Computed values

Compound  Space group  Case  Theory  Remark  Result
gaseous SiH(NMe2)2  -  name: bis(dimethylamido)hydridosilicon  binary-encounter-Bethe (BEB) theory on G0W0 levels//ωB97X-D3(BJ)  not checked against measurements  total EI cross section (8 eV) 0.166 Å²; total EI cross section (10 eV) 0.828 Å²; total EI cross section (12 eV) 1.73 Å²; total EI cross section (15 eV) 3.74 Å²; total EI cross section (20 eV) 8.42 Å²; total EI cross section (30 eV) 15.1 Å²
amorphous In-Ga-Zn oxide (In:Ga:Zn = 1:3:2)  -  Ga atom (bonded to 4 O; 3.80 Å from the defect) at an O vacancy with one H 3.9 Å away (charge -1; as H on metal; the missing O was bonded to 1 Ga and 3 Zn; the metals nearest to the vacant site are Ga at 1.6 Å, Zn at 1.6 Å, Ga at 2.0 Å, Ga at 3.2 Å and Ga at 3.3 Å)  LAK on r²SCAN geometries  such values missed their lab check; a learned potential made the glass; it may ionize in a larger cell; metals trap two of the electrons, and in HSE06 such forms are almost never as stable as charge +1; the sign means little, as η is near 1  ⁷¹Ga NMR quadrupolar coupling parameter C_Q -17.4 MHz
gas-phase dissociative ionization e⁻ + Ru(allyl)Br(CO) → Ru(allyl)Br⁺ + CO + 2 e⁻  -  -  CCSD(T)//ωB97X-D3(BJ)  not checked against measurements; some of this molecule's thresholds have a large triples correction; a ground state's spin is unsure  thermodynamic energy threshold E_thr at 0 K 10.02 eV
Pd2Al3  P-3m1  cleavage on the (10-10) plane, D513, cleavage plane at d = 1.22 Å, terminations Al and Pd+Al  r²SCAN  -  rigid decohesion energy at an opening of 1.4 Å 2.260 J m⁻²; rigid decohesion energy at an opening of 1.9 Å 2.767 J m⁻²; rigid decohesion energy at an opening of 2.6 Å 3.112 J m⁻²; rigid decohesion energy at an opening of 3.6 Å 3.322 J m⁻²; unrelaxed W_sep at large separation 3.402 J m⁻²
Ge(111), with one Br on each top Ge atom  -  etch step (*Ge)3GeBr + H2O(g) → (*Ge)2GeBr(OH) + *GeH (H2O breaking the Ge-Ge back bond), 1.25 nm² cell  RPBE//r²SCAN+rVV10  not checked against measurements  initial-state adsorption energy E_ads (negative values indicate binding) 0.04 eV; ΔE from the separated reactants to the product 1.99 eV
3C-silicon carbide  -  S interstitial migration, path: the lowest for long-range travel, charge 0  GGA-PBEsol  depends on the cell's size; not checked against measurements  migration barrier Em 1.19 eV; pressure derivative of the migration barrier, dE_m/dP 0.8 Å3; lowest slope of migration energy vs. tensile biaxial strain in the (001) plane among hop orientations -65 meV/%; highest slope of migration energy vs. tensile biaxial strain in the (001) plane among hop orientations 90 meV/%; smallest signed change in migration barrier per unit tensile strain over all orientations, uniaxial stress along [110] -63 meV/%; highest change in migration barrier per unit tensile strain over all orientations, uniaxial stress along [110] 158 meV/%
aqueous-phase oxidation of the germanium–silicon bond in GeH(OH)2-SiH3 (a model cluster for SiGe) using H2O2 as the oxidant along with HCl  -  extra explicit H2O: 3, etchant: 1 M and preassociated, oxidation: multistep  LC-ωPBE-D3(BJ)/SMD//B3LYP-D4  this method missed its lab check; no saddle was found, so a constrained structure stands in for it  ΔG(isolated reactants → transition state 2) for cleavage of the Ge–Si bond at 25 °C 82.0 kJ mol⁻¹
Sn interstitial in a-Ta3N5  -  EF = E_CBM − Eg/2  HSE06 on r²SCAN geometries  not checked against measurements; a learned potential made the glass  stable charge state q 4 e
zinc blende ZnO with Se on 4.17% of the anion sites  -  Zn48O46Se2 cell at its equilibrium lattice parameters  r²SCAN  the same calculation in HSE06 missed its lab check  theoretical energy band gap (counting any defect levels) 1.1 eV
aqueous reaction H3PO4 + Si(OH)3(OSc(OH)2(H2O)) → Sc(OH)2(OP(O)(OH)2)(H2O) + Si(OH)4  -  1 M in pure H2O, no dissociation, no explicit solvent waters  LC-ωPBE-D3(BJ)/SMD//B3LYP-D4  checked against only a few measurements  reaction free energy at 25 °C -43.5 kJ mol⁻¹
a single Al adatom at a close-packed step of Ag(100)  -  -  GGA-PBEsol  the same calculation in r2SCAN+rVV10 missed its lab check on metal adatoms  adsorption energy at the step foot, relative to the free atom (negative = bound) -3.816 eV
OOH adsorbed on Cl-precovered Rh(111) with 6.0 Cl atoms per nm²  -  simulation cell of 1.01 nm² in the surface plane  optB88-vdW//rev-vdW-DF2  the same calculation in rev-vdW-DF2 missed its lab check on clean surfaces; an adsorbed state may be short-lived; a bond is so stretched that an adsorbate may be little more than its pieces; includes a transfer of charge that depends on the cell, and is probably overstated  adsorption energy difference from the bare surface (positive if weaker) 0.36 eV
(Al, Mo) co-doped monoclinic HfO2 (P21/c) with 12.5% Al and 6.25% Mo on the cation sites  -  relaxed lattice parameters and positions (zero stress), one Hf26Al4Mo2O64 SQS, no configurational averaging  r²SCAN+rVV10  -  effective coordination number of aluminum 4.9; mean bond length at Al sites 1.898 angstrom; effective coordination number of hafnium 6.5; mean bond length at Hf sites 2.112 angstrom; effective coordination number of molybdenum 5.2; mean bond length at Mo sites 1.905 angstrom
Ti(N(CH3)2)2Cl2 adsorbed on Si-terminated C49-TiSi2(021) (axes a < c < b)  -  -  detailed balance with unit sticking on optB88-vdW//rev-vdW-DF2  the same calculation in rev-vdW-DF2 missed its lab check on binding energies; some starts fell apart, so it may be short-lived  log10 k_des(200 °C) in s⁻¹ 4.2; log10 k_des(300 °C) in s⁻¹ 7.1; log10 k_des(400 °C) in s⁻¹ 9.1
reaction ZrF2* → ZrF* + F* on Si-terminated ZrSi2(021) (axes c < a < b)  -  -  RPBE//rev-vdW-DF2  this method puts whole depositions too far uphill  energy of reaction with all species adsorbed separately 0.22 eV
hydrolysis of the Si-Si bond in Si(SiH3)(OH)2-SiH3 (a cluster model of silicon) in aqueous solution  -  in water alone, 1 additional explicit solvent water, associative mechanism  PBE0-D3(BJ)/SMD//B3LYP-D4  this method missed its lab check; the change with temperature is unreliable  decadic logarithm of the Eyring–Polanyi rate per bond in s⁻¹ at 80 °C in neat water -4.7; decadic logarithm of the Eyring–Polanyi rate per bond in s⁻¹ at 160 °C in neat water -2.7
β-Si3N4  P63/m  Pd on Si's site, charge 0, spin 1, about C1 symmetry, nucleus: Si with 4 N at 1.71 to 1.75 Å, 2.89 Å from the atom with the most spin  r²SCAN on HSE06 geometries  the ground state is unsure  atomic spin population (Voronoi partitioning) 0.003 electrons
oxidation of the Si-C bond in the SiC-or-SiCO model cluster Si(OH)2F-CH2SiH3 by H2SO5 in water  -  extra explicit H2O: 3, etchant: 1 M and preassociated, oxidation: multistep  r²SCAN-D4/SMD//B3LYP-D4  this method missed its lab check  free energy of the pre-reaction complex with respect to the isolated reactants at 25 °C 15.9 kJ mol⁻¹; Gibbs free energy of the first transition state (Si-O bond formation and H transfer) relative to the separated reactants at 25 °C 55.9 kJ mol⁻¹; G(adduct intermediate) − G(separated reactants) at 25 °C 52.4 kJ mol⁻¹; Gibbs energy of the second transition state relative to the separated reactants (C-O forms, Si-C breaks, O-O breaks and 2 H transfers, 25 °C) 80.9 kJ/mol; product-complex free energy at 25 °C, referenced to the free reactants -292.0 kJ mol⁻¹
NH2-, OH- and NH-terminated amorphous Si2N2O (1.7, 3.4 and 3.4 per nm², respectively)  -  surface N atom (bonded to 2 Si, and to O of the adsorbate; 3.4 Å below the adsorbate-free surface's top heavy atom) beside reacted O2 (split into O (on N) and O (on Si)), adsorption density 0.85 nm⁻²  r²SCAN on r²SCAN+rVV10 geometries  one small patch, and a learned potential made the glass; the surface is metastable, as it has a lower form; other products may be lower  Q_Bader of N (ground state) -1.08 e
IGZO (InGaZnO4)  -  recoiling O atom, layered, Ga/Zn-ordered structure, axes b < a < c, bonded to 3 In and 1 Zn, 182-atom cell at 0 K, kicked along [0.54 -0.85 1], 38° from pointing at a bonded neighbour, on a line that passes 0.7 Å from the O atom 4.7 Å ahead, one trajectory after a recoil of 18.8 eV  r²SCAN molecular dynamics  may be off, as a trajectory didn't conserve energy well  potential energy relative to the perfect crystal at 2.99 fs 1.55 eV; potential energy relative to the perfect crystal at 3.74 fs 2.45 eV; potential energy relative to the perfect crystal at 6.04 fs 6.15 eV; potential energy relative to the perfect crystal at 8.54 fs 8.74 eV; potential energy relative to the perfect crystal at 12.49 fs 7.31 eV; potential energy relative to the perfect crystal at 18.91 fs 7.89 eV
oxygen vacancy with an added hydrogen atom near the interface of orthorhombic Hf0.5Zr0.5O2(100) deposited on amorphous SiO2  -  within orthorhombic-phase Hf0.5Zr0.5O2 at a distance of 0.3 Å from interface 2  r²SCAN  one site in one model; the passivant doesn't stay bonded at the defect; includes a wider rearrangement of the stack; its depth differs with its charge; not checked against measurements  binding energy (positive if bound) relative to interstitial H 2.8 Å into the amorphous SiO2 (Fermi level at the CBM of orthorhombic Hf0.5Zr0.5O2) -1.31 eV
pristine (-111) facet of monoclinic-phase ZrO2  -  ordered monolayer of the phosphonic acid C12H24F3O3P (R-PO(OH)2 → RPO3H* + H*, R = 12,12,12-trifluorododecyl, H* on a surface anion), molecules packed at 4.51 per nm², 2 to a cell  rev-vdW-DF2  not checked against measurements; a proton has passed between the heads, so the equation gives their average form  monolayer formation energy per molecule from the uncoated substrate and the vapor (negative values favorable) -3.32 eV; monolayer formation energy per unit area from the uncoated surface and the gas (negative if favourable) -15.0 eV/nm²
reaction Ru(CH2CHCHCH2)(PhEt)* → Ru(cyclo[C(CH2CH2)CHCHCHCHCH])(CH2CHCHCH2)* + H* on Ru(10-15) precovered with 1.2 PhEt per nm²  -  1.69 nm² cell, PhEt: ethylbenzene  harmonic transition-state theory on RPBE//rev-vdW-DF2  an adsorbate's ring lies on the surface, and has nearly left its metal; the barrier may be too high, as the path starts above the reactants' lowest state; may be too fast, as any rise to the separated fragments isn't counted  base-10 logarithm of the forward reaction rate constant in s⁻¹ at 200 °C -4.2; base-10 logarithm of the forward reaction rate constant in s⁻¹ at 300 °C -1.4; base-10 logarithm of the forward reaction rate constant in s⁻¹ at 400 °C 0.5
Si–N bond cleavage by H3PO4 together with H3O⁺ in the silicon nitride cluster model SiH(OH)2-NHSiH3 in aqueous solution  -  associative reaction path, 1 M etchant as a preformed complex, 3 added explicit waters  ωB97M-V/C-PCM//B3LYP-D4  this method missed its lab check; ωB97M-V's Si-N barriers are far below those from measured etch rates  overall free-energy barrier ΔG‡ (25 °C, largest climb from the reactants or any earlier minimum) 21.9 kJ mol⁻¹; log10 of the per-bond transition state theory rate in s⁻¹ at 25 °C with 1 M preformed etchant complex 9.0